Task: estimate the HSE06 result for the v_Ge-F_i complex in zinc-blende Si0.5Ge0.5 (atomically ordered alloy, net magnetization 0 μB/cell (q = +1), 1 μB/cell (q = 0)) (remark: the same atoms are lower as another defect; one charge is never the lowest (negative U); such energies were too low in their lab check).
Answer: vertical emission energy for recombination of a conduction band electron with the defect in charge state +1 0.79 eV and vertical absorption energy for exciting a valence band electron to the defect at charge +1 0.31 eV

Task: estimate the RPBE//r2SCAN+rVV10 result for the reaction Ga(hfac)3* → Ga vacancy + Ga(hfac)3(g) at a top Ga atom (originally bonded to 3 F and 2 O) on fluorinated (010)-oriented beta-phase Ga2O3, fluorine areal density 11.6×10¹⁴ cm⁻² (A = 1.37 nm² per surface cell) (remark: not checked against measurements; a state may be metastable; crowded by its periodic images; the surface is metastable, as it has a lower form).
Answer: desorption energy of the volatile etch product -2.28 eV

Task: estimate the transition-state theory on r2SCAN+rVV10 result for bis(dimethylamino)dimethylsilane adsorbed on pristine Pt(111) (slab cell with a surface area of 1.07 nm²) (remark: its electronic state is in doubt).
Answer: Arrhenius desorption activation energy of the intact molecule at 250 °C 1.99 eV, log10(ν_des / s⁻¹) for desorption of the intact molecule at 250 °C 20.8, log10 of the rate coefficient for molecular desorption in s⁻¹ at 150 °C -2.9, log10 of the rate coefficient for molecular desorption in s⁻¹ at 250 °C 1.6, log10 of the rate coefficient for molecular desorption in s⁻¹ at 350 °C 4.7 and log10 of the rate coefficient for molecular desorption in s⁻¹ at 450 °C 6.9

Q: What does PBE0-D3(BJ)//ωB97X-D3(BJ) give for the gas-phase ion-pair formation e⁻ + GeH3(tBu) → GeH2(tBu)⁺ + H⁻ + e⁻ (remark: not checked against measurements)?
A: The thermochemical threshold at 0 K is 9.82 eV.

Q: What does PBEsol ΔSCF on r2SCAN+rVV10 geometries give for a surface Si atom (bonded to 3 Co and 3 Si, and to O of the adsorbate; 0.1 Å below the adsorbate-free surface's top heavy atom) beside intact adsorbed SiMe3(OH) on bare CoSi2(111) slab whose topmost trilayer is Si–Co–Si (adsorption density 0.91 nm⁻²) (remark: its lab check passed, but had no case like this)?
A: The Si 2p3/2 core-level binding energy relative to EF (calibrated against one experimental peak) is 99.85 eV and the Si 2p3/2 chemical shift referenced to the substrate's own Si 2p3/2 line is 0.27 eV.

Task: estimate the RPBE on rescaled r2SCAN geometries result for a freestanding 1.76 nm thick membrane with (111) surface orientation, made of cubic Rh in Fm-3m (8-atomic-layer-thick film) (remark: not checked against measurements; the relaxation wasn't fully converged).
Answer: excess energy with respect to bulk at 0 K 0.179 eV/atom and excess energy normalized by the nominal surface area at 0 K 1.79 J/m²

Q: What does B2GP-PLYP-D3(BJ)//ωB97X-D3(BJ) give for the gas-phase ion-pair formation e⁻ + GaMe2Et → GaMeEt⁺ + CH3⁻ + e⁻ (remark: not checked against measurements)?
A: The thermochemical threshold at 0 K is 9.00 eV.

Q: What does r2SCAN+rVV10 give for monoclinic (P21/c) HfO2 with Si on 6.25% of the cation sites (clamped to the polar phase's (001) plane at -3% biaxial strain, in its own lowest orientation, one quasi-random Hf30Si2O64 cell) (remark: not checked against measurements)?
A: The energy relative to the polar orthorhombic Pca2_1 film is -35.8 meV per formula unit.

Task: estimate the PBE0-D3(BJ)//ωB97X-D3(BJ) result for the gas-phase dissociative ionization e⁻ + SiH3(OtBu) → SiH2(OtBu) + H⁺ + 2 e⁻ (remark: not checked against measurements).
Answer: thermochemical threshold at 0 K 17.33 eV

Task: estimate the transition-state theory on ωB97M-V//r2SCAN+rVV10 result for the reaction O-H* + Ru(tmm)(CO)3 → O-Ru(CO)3(tmm·H)* (Ru(tmm)(CO)3 = tricarbonyl(trimethylenemethane)ruthenium) at a full inhibitor layer of (tert-butyl)(dimethylamino)dimethylsilane (bound by SiMe2(tBu)(NMe2) + H* → SiC6H15* + C2H7N; 2.1 per nm²), less one molecule per cell, on amorphous SiO2 surface bearing 4.1 OH groups per nm² (1.45 nm² surface unit cell, gas-phase pressure of 10 Pa) (remark: not checked against measurements; from a constrained structure, not a true saddle; one patch of a glass that a learned potential made; the product can fall back, so it assumes a further step that takes 1 s; the slab has a lower form; with estimated vibrations).
Answer: log10 of the net rate per site in s⁻¹ at 150 °C, for this reaction in the absence of competing ones -8.9, log10 of the net rate per site in s⁻¹ at 250 °C, for this reaction in the absence of competing ones -9.4 and log10 of the net rate per site in s⁻¹ at 350 °C, for this reaction in the absence of competing ones -10.2

Task: estimate the ωB97M-V//ωB97X-D3(BJ) result for the gas-phase dissociative ionization e⁻ + B(CH2SiMe3)Cl2 → B(CH2SiMe3)Cl + Cl⁺ + 2 e⁻ (remark: not checked against measurements).
Answer: thermochemical threshold at 0 K 18.30 eV

Q: What does r2SCAN molecular dynamics give for the recoil ejection of Ge from the surface of bare Ge(111), with adatoms and rest atoms (2×2) (kick along the outward normal to the Ge atom, which has 3 Ge-Ge bonds to the surface and lies 0.73 Å below the highest atom, 1.66 nm² cell at 0 K, one trajectory after a recoil of 6.187 eV)?
A: The Ge restoring force (t = 14.36 fs) is 2.90 eV/Å, the Ge restoring force (t = 27.13 fs) is 3.53 eV/Å, the Ge restoring force (t = 46.28 fs) is 2.47 eV/Å, the Ge restoring force (t = 72.24 fs) is 1.32 eV/Å, the Ge restoring force (t = 106.53 fs) is 0.60 eV/Å and the Ge restoring force (t = 142.53 fs) is 0.29 eV/Å.

Q: What does LAK on r2SCAN geometries give for c-Si (Fd-3m) at a substitutional Te doping level of 3.9×10²⁰ cm⁻³ (atomic fraction 0.781%) (neutral dopants on a regular lattice, r2SCAN cell of the dopant-free crystal, SOC off) (remark: the same calculation in HSE06 missed its lab check)?
A: The calculated doped-minus-undoped band gap difference using the host-like band edges is -0.086 eV.

Q: What does r2SCAN give for an O atom (bonded to 1 In, 2 Ga and 1 Zn; 3.08 Å from the defect) at an O vacancy (charge 0; the missing O was bonded to 2 Ga and 1 Zn; nearest metals Ga at 1.5 Å, Ga at 1.6 Å, Zn at 2.1 Å, Zn at 3.4 Å and Ga at 3.5 Å) in amorphous indium gallium zinc oxide with an atomic ratio of In:Ga:Zn = 1:2:1 (remark: such values missed their lab check; a learned potential made the glass)?
A: The ¹⁷O C_Q is 1.51 MHz and the electric-field-gradient (EFG) asymmetry η is 0.49.

Q: What does HISS give for the Cl_C defect in 4H-SiC (at the h site of C, total magnetic moment 1 μ_B for q = +2 and 0 μ_B for q = +1) (remark: the spin is unsure; other motions may carry the capture; such barriers missed their lab check, and real ones can be far lower)?
A: The Marcus activation energy for electron capture by the defect in charge state +2 is 0.18 eV.

Task: estimate the r2SCAN-D4//ωB97X-D3(BJ) result for the gas-phase DEA reaction InH2Cl + e⁻ → InHCl⁻ + H (remark: not checked against measurements).
Answer: thermochemical threshold at 0 K 0.71 eV

Q: What does HSE06 on r2SCAN+rVV10 geometries give for polar orthorhombic (Pca21) HfO2 with Pb on 9.38% of the cation sites and compensating vacancies on 4.69% of the O sites (stress-free, one quasi-random Hf29Pb3O61 cell, uniform polarization reversal with oxygen crossing the cation planes, through Pbcm) (remark: not checked against measurements)?
A: The activation barrier for ferroelectric switching is 152.9 meV per formula unit.

Task: estimate the RPBE//r2SCAN+rVV10 result for the ligand transfer F* + BCl3 → Cl* + BFCl2, which hands Cl to a top Al atom (originally bonded to 3 O and 3 F; already with 1 Cl in place of as many F) on fluorinated α-phase Al2O3(0001) with 15.3 F per square nanometre (A = 1.37 nm² per surface cell) (remark: r2SCAN+rVV10 missed its lab check on barriers; a surface atom is also pulled from its site).
Answer: Ea from the adsorbed state 1.89 eV, ΔETS (relative to the separated reactants) 2.09 eV and energy barrier of the back reaction from the adsorbed products 0.14 eV

Task: estimate the B3LYP-D4/C-PCM with no outer waters result for [FeF2(OH)(H2O)3](aq) (distorted octahedral, sextet).
Answer: d(O–H) of the most positively charged hydrogen 0.972 Å, vibrational zero-point energy 234.1 kJ mol⁻¹ and coordination number of Fe 6

Task: estimate the r2SCAN on HSE06 geometries result for the F_N-v_Ga complex in wurtzite GaN in P63mc (charge +1, spin 1, about Cs symmetry, nucleus: Ga with 4 N at 1.92 to 1.95 Å, 1.92 Å from the atom with the most spin, mean of 2 alike) (remark: the ground state is unsure; the isotropic part lacks core polarization; in a test radical the isotropic part was over 25% off the all-electron value).
Answer: isotropic hyperfine parameter a(⁶⁹Ga) -52.7 MHz and Ga-69 dipolar hyperfine constant A_dip (A∥ = A_iso + 2A_dip) -0.40 MHz

Q: What does rev-vdW-DF2 give for the reaction CH2CH* → CH2C* + H* on Ru(10-11) (remark: not checked against measurements)?
A: The ΔEr (each adsorbed species calculated separately) is -0.63 eV.

Task: estimate the RPBE ΔSCF on r2SCAN+rVV10 geometries result for a Si atom (bonded to 2 N and 2 C) of intact adsorbed SiMe2(NMe2)2 on (111) surface of iridium with 25% of its fcc hollows occupied by oxygen in a 2×2 superstructure (adsorption density 0.98 nm⁻²) (remark: its lab check passed, but had no case like this; the hole is probably overscreened in this small cell).
Answer: Si 2p3/2 core-level binding energy relative to EF (calibrated against one experimental peak) 100.97 eV

Q: What does r2SCAN+rVV10 give for a 2-atom Ru cluster adsorbed on H-passivated Si(100)-2×1, one H bonded to every dimer atom (lowest-energy configuration found, surface reaction allowed) (remark: this method missed its lab check; an atom lies within the surface; it reacts with the surface, and a lower structure may well be missing)?
A: The cluster binding energy per atom vs. separated adatoms on the surface (positive = bound) is 0.34 eV, the energy per atom relative to the bulk metal is 1.80 eV and the per-atom atomization energy of the supported cluster, to free atoms and the bare surface is 4.87 eV.

Q: What does LAK on r2SCAN geometries give for a Zn atom (neighbours O at 1.80, 1.85 and 1.99 Å; nearest metal Zn at 2.85 Å; 2.4 Å from the defect) at an O vacancy (charge +2; the missing O was bonded to 2 In, 1 Ga and 1 Zn; nearest metals In at 2.3 Å, Zn at 2.4 Å, In at 2.4 Å, Ga at 2.7 Å and Zn at 3.2 Å) in a-InGaZnO4 obtained at a quenching rate of 3 K ps⁻¹ (remark: such values missed their lab check; a learned potential made the glass; the sign means little, as η is near 1)?
A: The zinc-67 quadrupolar coupling C_Q is 52.4 MHz and the electric-field-gradient (EFG) asymmetry η is 0.85.

Task: estimate the transition-state theory on optB88-vdW//r2SCAN+rVV10 result for the reaction O-H* + Ti(NMe2)4 → O-Ti(NMe2)3* + HNMe2 (Ti(NMe2)4 = tetrakis(dimethylamido)titanium) on Cu2O(100) model of the Cu native oxide, with 5.6 bridging OH sites per nm² (1.43 nm² surface unit cell, gas-phase pressure of 10 Pa) (remark: r2SCAN+rVV10 missed its lab check on sticking probabilities).
Answer: activation energy for reaction out of the adsorbed state from the Arrhenius equation at 250 °C 0.18 eV, log10 k_fwd (k_fwd in s⁻¹, adsorbed reactant) at 250 °C 8.9, base-10 logarithm of the reverse rate coefficient in s⁻¹ at 250 °C 7.6 and log10 of the reaction probability at 250 °C -0.1

Q: What does r2SCAN+rVV10 give for polar orthorhombic (Pca21) ZrO2 with Ti on 6.25% of the cation sites ((001) film at +2% biaxial strain, one quasi-random Zr30Ti2O64 cell, single domain, axis 1 the long one and 3 along the polarization as counted from fluorite) (remark: not checked against measurements)?
A: The stress-form piezoelectric constant (e33) is -2.28 C/m2, the stress-form piezoelectric constant (e31) is -3.47 C/m2, the stress-form piezoelectric constant (e32) is -2.37 C/m2, the stress-form piezoelectric constant (e15) is -0.64 C/m2 and the stress-form piezoelectric constant (e24) is 0.64 C/m2.

Task: estimate the binary-encounter-Bethe (BEB) theory on Hartree-Fock orbitals with an ωB97M-V threshold result for gaseous RhOBr2 (name: dibromooxorhodium) (remark: not checked against measurements; Hartree-Fock's electronic state may differ from DFT's).
Answer: Maxwellian-averaged ionization rate coefficient at an electron temperature of 2 eV 2.6e-16 m³/s, Maxwellian-averaged ionization rate coefficient at an electron temperature of 3 eV 2.4e-15 m³/s, Maxwellian-averaged ionization rate coefficient at an electron temperature of 5 eV 1.7e-14 m³/s and Maxwellian-averaged ionization rate coefficient at an electron temperature of 10 eV 8.8e-14 m³/s

Q: What does r2SCAN give for the monoclinic β polymorph of Ga2O3 (C2/m) with O-site Br doping (site fraction 2.78%, dopant density 1.6×10²¹/cm³) (periodic array of neutral dopants, site beside 3 Ga (1 of them tetrahedral), at the undoped r2SCAN lattice) (remark: not checked against measurements; forms that distort the whole host were lower)?
A: The change in Fermi level penetration into the conduction band caused by the spin–orbit interaction (undoped host, rigid-band model, matched electron concentration) is 0.000 eV.

Q: What does scalar-relativistic r2SCAN give for the isolated neutral Ti–Ba diatomic system (lowest electronic state identified)?
A: The HOMO energy at 2.2 Å is -3.10 eV, the HOMO energy at 2.4 Å is -2.95 eV and the HOMO energy at 2.6 Å is -2.90 eV.

Task: estimate the r2SCAN result for c-Si (Fd-3m) at a substitutional Bi doping level of 7.7×10²⁰ cm⁻³ (atomic fraction 1.56%) (neutral dopants on a regular lattice, r2SCAN cell of the dopant-free crystal, SOC off) (remark: not checked against measurements).
Answer: doping-induced valence band edge shift (aligned at the host cores) -0.025 eV, valence-band-edge spectral weight after doping 98 %, projection of the VBM state onto Bi 3.3 %, CBM energy of the doped crystal relative to the pristine CBM, after alignment at the host cores -0.083 eV, conduction-band-edge spectral weight after doping 90 % and Bi character of the CBM 5.5 %

Q: What does r2SCAN+rVV10 give for the reaction O-H* + MoO2Cl2 → O-MoOCl2(OH)* on amorphous Ta2O5 surface bearing 4.7 OH groups per nm² (slab cell with a surface area of 1.27 nm²) (remark: one patch of a glass that a learned potential made; other bonds change too; the slab has a lower form)?
A: The dTS(H–O) of the bond formed in the reaction is 1.13 Å, the dTS(Mo–O) of the bond formed in the reaction is 1.84 Å, the O–H separation at the saddle point for the bond that breaks is 1.26 Å and the TS imaginary frequency (lower bound) is 342 cm⁻¹.

Q: What does DD-PBE0 on HSE06 geometries give for the v_O-v_Zn complex in wurtzite ZnO (charge +2, spin 1, about Cs symmetry, nucleus: O with 4 Zn at 1.95 to 1.98 Å, 3.04 Å from the atom with the most spin, mean of 2 alike, the higher in isotropic coupling's size of 2 such)?
A: The ¹⁷O isotropic hyperfine coupling constant is -1.72 MHz, the A_dip(¹⁷O) (A∥ = A_iso + 2A_dip) is -3.02 MHz, the ¹⁷O CQ is -0.64 MHz and the atomic spin population (Voronoi partitioning) is 0.032 electrons.